Calculated properties

According to HSE06, a Si dangling bond (backed by three Si, a centre of the Pb family) with N in place of the Si near the interface of Si2N2O on Si(001) (0.9 Å into the Si from interface 1) (remark: one site in one model) has a total spin magnetization in charge state 0 of 0.00 μ_B, a d(N–Si), shortest bond of the N atom, q = 0 of 1.850 angstrom and an IAO-based partial atomic charge on N at total charge 0 of -0.95 e.
According to r²SCAN+rVV10, the band of the antisymmetric Al-C stretch of CH3 bonded to two Al (mixed with the symmetric Al-C stretch of CH3 bonded to Al; one mode per cell) at the reacting site after the step O-SiMe3* + Al2Me6 → O-Al2Me5* + SiMe4 (earlier: SiMe3(NMe2) binds at O-H and loses NMe2 as HNMe2) on OH-terminated α-cristobalite SiO₂(101) with 4.9 single Si-OH groups per nm² (1.6 nm² supercell) (remark: such values missed their lab check in r2SCAN+rVV10; the product may have lower forms) has a harmonic vibrational frequency of 526 cm-1 and a ν̃_harm with H replaced by ²H of 478 cm-1.
At the G0W0@ωB97X-D3(BJ)//ωB97X-D3(BJ) level, gaseous NbF5(PMe3) (name: pentafluoro(trimethylphosphine)niobium) (remark: not checked against measurements) shows a binding energy of the occupied level numbered 7 from the HOMO, degenerate sets counted once of 14.8 eV, a binding energy of the occupied level numbered 8 from the HOMO, degenerate sets counted once of 15.1 eV, a binding energy of the occupied level numbered 9 from the HOMO, degenerate sets counted once of 15.7 eV, a binding energy of the occupied level numbered 10 from the HOMO, degenerate sets counted once of 15.7 eV, a binding energy of the occupied level numbered 11 from the HOMO, degenerate sets counted once of 15.7 eV and a binding energy of the occupied level numbered 12 from the HOMO, degenerate sets counted once of 16.2 eV.
According to r2SCAN, interstitially incorporated Ti in amorphous Pd₈₀Si₂₀ (relaxed from the largest voids, site-averaged) (remark: not checked against measurements; a learned potential made the glass; other atoms move most in some hops) has a dissolution energy at the saddle point of the lowest-barrier hop, relative to bulk Ti of -0.41 eV.
According to ωB97X-D3(BJ), the formation of Cu(CH₃N(CH₃)CH₂CH(CH₂)O)(dmap) and H₂ from Cu(dmap)2 and atomic hydrogen by gas-phase abstraction (dmap: 1-dimethylamino-2-propoxide) (remark: a species has a lower, rearranged form) has a ΔrS(298 K, 1 bar) of 12.6 J/(mol K) and a change in zero-point energy on reaction of -5.3 kJ mol⁻¹.
According to r²SCAN+rVV10, wurtzite Al0.67Sc0.33N with Ca on 8.33% of the cation sites and Ti on 8.33% of the cation sites (stress-free, one quasi-random Al24Sc16Ti4Ca4N48 cell) (remark: this method missed its lab check; functionals disagree widely) has a kt^2 of 28.2 %.
At the level of a mean-field microkinetic model on rev-vdW-DF2 (worse than guessing on published processes), thermal ALD of TiSi2 on Si/Ti-terminated C54-TiSi2(131) (axes a < b < c) from Ti(CH3)2Cp2, then SiH3N(CH3)2 (doses: 10 Pa for 2 s then 100 Pa for 10 s, with 5 s purges) (remark: this model missed its lab check; the model has no sink for the precursor's carbon, so any that stays limits growth; saturation is unsure, as dense layers rebuild the surface; no growth of TiSi2, with solid C favoured; that may be false, as this functional puts deposition too far uphill; not yet steady) shows a net GPC (Si, 300 °C) of 0.00 atoms/nm² and a net GPC (Ti, 300 °C) of 0.00 atoms/nm².
At the r2SCAN level, an H interstitial defect near the HfO₂–GaAs(110) interface (0.2 Å into the GaAs from interface 2, the lower (110) face of GaAs against HfO2, bonded to 1 O at charge +1, bonded to 2 Hf at charge -1) (remark: one site in one model; one charge is only metastable; the same calculation in HSE06 missed its lab check) shows a +1/0 CTL relative to the GaAs VBM of 1.11 eV.
According to r2SCAN, a Cd dopant on a W site in WO₃ (P2₁/c) has a no. of unpaired electrons for defect charge +4 of 2, a no. of unpaired electrons for defect charge +3 of 1, a no. of unpaired electrons for defect charge +2 of 0.0, a no. of unpaired electrons for defect charge +1 of 1, a no. of unpaired electrons for defect charge 0 of 0.0 and a no. of unpaired electrons for defect charge -4 of 0.0.
At the r²SCAN+rVV10 level, Hhfac (enol tautomer)/clean Ta(110) (associative (non-dissociative) adsorption at 0.81 nm⁻²) shows a deformation energy of the substrate of 0.45 eV, an energy cost of distorting the adsorbate from its free geometry to its adsorbed geometry of 4.78 eV, an E_int between the deformed adsorbate and surface of -9.93 eV and a non-local van der Waals contribution to the adsorption energy of -0.80 eV.
According to rev-vdW-DF2, H₂O adsorbate on Ru(0001) predosed with 0.6 p-cymene per square nanometre (1.59 nm² cell, cymene: p-cymene) (remark: this method missed its lab check on clean surfaces; the clean surface's cell may differ in width) has an adsorption energy difference from the bare surface (positive if weaker) of 0.06 eV.
According to DD-PBE0 on HSE06 geometries, Hg on Al's site in alpha-Al2O3 (R-3c) (charge +1, spin 1, about C3 symmetry, nucleus: Hg with 6 O at 2.06 to 2.17 Å, part of the defect and with the most spin) (remark: the isotropic part lacks core polarization) has a Fermi contact hyperfine coupling of ¹⁹⁹Hg of -1755 MHz and an anisotropic ¹⁹⁹Hg hyperfine constant b (A∥ = a + 2b) of -11.8 MHz.
At the optB88-vdW//rev-vdW-DF2 level, AlH(CH3)Cl adsorbed on Al/Cu-terminated θ-CuAl2(101) (remark: the same calculation in rev-vdW-DF2 missed its lab check on binding energies) shows a harmonic Gibbs free energy of adsorption at 10 Pa and 200 °C of -0.12 eV, a harmonic Gibbs free energy of adsorption at 10 Pa and 300 °C of 0.15 eV and a harmonic Gibbs free energy of adsorption at 10 Pa and 400 °C of 0.41 eV.
According to r2SCAN, a vacancy–Ca defect pair (V_N–Ca_Ga) in wurtzite GaN (P6₃mc) (global-minimum configuration found for each charge state) (remark: not checked against measurements) has a charge-state +2 relaxation volume, Fermi level pinned to the valence band edge of 14.8 Å3, a charge-state +2 relaxation volume, Fermi level pinned to the conduction band edge of 26.2 Å3, a ∂E^f/∂ε_biax, (001) plane, tensile ε > 0, q = +2, EF = VBM of -370 meV/%, a strain derivative of the defect formation energy for uniaxial stress along [100] (tensile strain positive), charge state +2, EF at the VBM, minimum over defect orientations of -130 meV/% and a max. dE_f/dε over orientations (uniaxial stress ∥ [100], tensile ε > 0, q = +2, EF = E_VBM) of -122 meV/%.
According to PBEsol ΔSCF on r²SCAN+rVV10 geometries, a C atom (bonded to 3 H and C; C-C 1.55 Å) of intact adsorbed ZnEt2 on AlN(0001), with three F for every four top Al atoms (coverage 1.00 per nm²) (remark: not checked against measurements; the slab has an unscreened polarization field; at best metastable, as a reacted form is lower; a bond of the surface opens) has a C 1s binding energy shift vs. C bonded to 3 H and C in gas-phase DEZ of 0.99 eV.
At the PBEsol ΔSCF on r²SCAN+rVV10 geometries level, a Co atom (in C11H10Co2O5; bonded to 4 C and Co, and to Mo of the surface) of the adsorbed product of the step CCTBA → CO* + C11H10Co2O5* (CCTBA dissociates at its Co-C bond) on bare Mo(110) surface (0.89 nm⁻² coverage) (remark: its lab check passed, but had no case like this; its calibration, in a metal, may not carry over; the product may have lower forms; less sure for a transition metal in a compound) shows a Co 2p3/2 binding energy (referenced to the Fermi level, calibrated to one measured line) of 779.29 eV.
According to PBEsol, the band of the bend of OH bonded to Ga (the lower in wavenumber of 2 such; one mode per cell) at the reacting site before the step O-H* + MoO2Cl2 → O-MoO2Cl* + HCl on OH-terminated amorphous InGaZnO₄ (6.9 OH nm⁻²) (1.2 nm² supercell) (remark: not checked against measurements; one small patch, and a learned potential made the glass; rough, from few k-points) has an IR intensity per cell summed over both in-plane directions of 87 km/mol.
According to r²SCAN+rVV10, the reaction Hf(NMe2)3* + F* → Hf vacancy + HfF(NMe2)3(g) at a top Hf atom (originally bonded to 6 F) on HfF₄(1̄11) slab (surface unit cell of 1.78 nm²) (remark: not checked against measurements; a state may be metastable) has an etch product desorption energy of 3.61 eV.
According to HSE06 on r²SCAN geometries, MgZnO₂:W (space group Pmc2₁) with W substituting 6.25% of Mg, [W_Mg] = 1.3×10²¹ cm⁻³ (ordered-alloy crystal, periodically repeated neutral dopant, fixed undoped r2SCAN cell, mirror-only (m) site, no spin–orbit coupling) (remark: not checked against measurements; another form is close in energy, and other methods may prefer it) has a calculated HOMO–LUMO gap of the doped supercell over the sampled k-points of 0.944 eV.
According to DD-PBE0 on HSE06 geometries, a Nb–F defect pair (Nb_Hf–F_O) in monoclinic HfO₂ (P2₁/c) (charge +1, spin 1/2, on the O site with 3 Hf at a mean 2.08 Å, about C1 symmetry, nucleus: Hf with 7 O at 2.03 to 2.28 Å, 3.35 Å from the atom with the most spin) (remark: hardly checked against measurements for such a metal; the isotropic part lacks core polarization) has a ¹⁷⁷Hf isotropic hyperfine parameter a_iso of 10.7 MHz and a ¹⁷⁷Hf anisotropic hyperfine parameter b (A∥ = a + 2b) of 0.52 MHz.
According to LAK with a full core hole on r²SCAN geometries, an O atom (neighbours Ga at 1.82 Å (which has 4 O), Ga at 1.84 Å (4 O), Zn at 2.00 Å (4 O)) in amorphous gallium-zinc oxide (5:1 Ga:Zn) (pristine structure from quench run 7, 1 eV line broadening, absolute energy scale set by the measured peak of ZnO) (remark: such values missed their lab check; a learned potential made the glass) has a leading-edge position of the O K-edge XAS at σ_abs = 0.25 Mb of 532.84 eV, an E_centroid (O K-edge XAS, 528–548 eV) of 538.58 eV, a position of the 1st of 2 absorption peaks at the O K edge of 535.2 eV and an energy position of oxygen K-edge XANES peak 2 of 2 of 539.2 eV.
According to transition-state theory on RPBE//r²SCAN+rVV10, the etch step (*Si)SiCl3 + Cl(g) → *Si• + SiCl4(g) (Cl• breaking the last Si-Si back bond; once the site has reacted with 2 HCl) on Si(100)-(2×1), with one H on each dimer atom (1.18 nm² cell) (remark: r2SCAN+rVV10 missed its lab check on barriers; a barrierless path may exist; semilocal DFT tends to lower or remove radicals' barriers; the path was followed in a higher electronic state) has a log10(k/s⁻¹) from the adsorbed state at 25 °C of 6.2 and a log10(k/s⁻¹) from the adsorbed state at 250 °C of 8.8.
At the r2SCAN level, MgZnO2 (Pmc21) with Ge on 6.25% of the Zn sites (1.3×10²¹ cm⁻³) (ordered alloy, periodic array of neutral dopants, at the undoped r2SCAN lattice, second-lowest competing form, site symmetry m) (remark: not checked against measurements) shows an energy relative to the preferred form with site symmetry m of 0.33 eV, an average bond length around Ge of 2.106 angstrom, a shortest nearest-neighbour bond length at the germanium atom of 2.044 angstrom, a maximum nearest-neighbor (NN) distance d_max of Ge of 2.162 angstrom and a deviation of the germanium position from the ideal site of 0.07 angstrom.
At the DD-r²SCAN level, a Cu dopant on an Al site in zinc-blende AlAs (F4̄3m) (global-minimum configuration found for each charge state) (remark: not checked against measurements) shows a min eig(Pij), elastic dipole tensor, q = -1, EF − E_VBM = 0 (positive for expansion) of -4.7 eV, a middle of the three eigenvalues of the elastic dipole P, charge state q = -1, Fermi level pinned at the VBM, P > 0 for expansion of 0.1 eV and a largest principal value of the elastic dipole tensor in charge state -1 with the Fermi level at the VBM (positive for lattice expansion) of 0.1 eV.
At the optB88-vdW//rev-vdW-DF2 level, the surface reaction Mo(NH₂)(PF₃)₅(ads) → Mo(PF₃)₅(ads) + NH₂(ads) on Mo/N-terminated β-Mo₂N(001) (remark: the same calculation in rev-vdW-DF2 missed its lab check; further bonds break past the saddle) shows an activation energy from the adsorbed reactant of 0.55 eV.
According to PBEsol on r²SCAN geometries, interstitially incorporated Ir in amorphous Sc₂O₃ (net charge +1, mean of the cells) (remark: not checked against measurements; a learned potential made the glass; a saddle is unconfirmed; a lower path may be missing) has an activation barrier for moving 10 Å from the ground-state site of 3.41 eV.
According to r²SCAN-D4//ωB97X-D3(BJ), the gas-phase dissociative electron attachment e⁻ + Pd(OH)(hfac) → Pd(hfac)⁻ + OH (hfac: hexafluoroacetylacetonato) (remark: not checked against measurements) has a thermochemical threshold at 0 K of 0.89 eV.
According to HSE06-D3(BJ)//r²SCAN+rVV10, the reaction O-H* + O-Ti(OiPr)3* → (O)2Ti(OiPr)2* + iPrOH (later ligand exchange; following O-H* + Ti(OiPr)4 → O-Ti(OiPr)3* + iPrOH; the grafted Ti is bonded to two O and one OH of the surface) on amorphous Ta2O5 with 4.7 OH per nm² (1.27 nm² cell) (remark: not checked against measurements; one patch of a glass that a learned potential made; the initial surface has a lower form) has a reaction energy including product desorption of 1.67 eV, an energy of reaction to the separated products, best of the sites examined of 0.71 eV and a reaction energy to the adsorbed products, before desorption of -0.09 eV.
According to r2SCAN, an O atom (neighbours Ga at 1.94 Å (which has 4 O), In at 2.10 Å (5 O), In at 2.16 Å (6 O); 1.68 Å from the defect) at an O vacancy (charge +2; the missing O was bonded to 4 In; nearest metals In at 2.3 Å, In at 2.4 Å, In at 2.4 Å, Zn at 2.8 Å and In at 3.3 Å) in amorphous In-Ga-Zn oxide (In:Ga:Zn = 1:1:2) (remark: such values missed their lab check; a learned potential made the glass; includes a lasting rearrangement of the glass; the sign means little, as η is near 1) has a ¹⁷O NMR quadrupolar coupling parameter C_Q of 2.73 MHz and a quadrupolar asymmetry parameter ηQ of 0.87.
According to TASK, an As vacancy near the interface of pseudomorphic Al0.25Ga0.75As on GaAs(001) (3.5 Å into the GaAs from interface 1, at a site bonded to 4 Ga) (remark: one site in one model; a metastable level in HSE06; the same calculation in HSE06 missed its lab check) has a +1/0 CTL relative to the GaAs VBM of 0.68 eV and a 0/-1 CTL relative to the GaAs VBM of 0.58 eV.
According to rev-vdW-DF2, the reaction PF2* → PF* + F* on Rh(100) has a dTS(F-P), breaking bond of 2.14 angstrom, an imaginary frequency of the transition state (magnitude, rigid slab) of 175 cm-1, a q_Bader(ads) at the TS of -0.30 e and an E_ZPE(TS) − E_ZPE(IS) of -0.02 eV.
At the r²SCAN+rVV10 on rescaled PBEsol geometries level, the (375) facet of NiSi₂ (CaF₂ structure, non-reconstructed, cut off-axis from (111), complete Si–Ni–Si sandwich atop each terrace, step-edge termination of minimum PBEsol energy midway between the Si-rich and Ni-rich limits, fewest neighbors on Si (5), 1 more Si per edge repeat than bulk and terraces account for) (remark: not checked against measurements) shows a surface energy per unit area (chemical potentials midway between the pure elements' limits) of 1.60 J m⁻².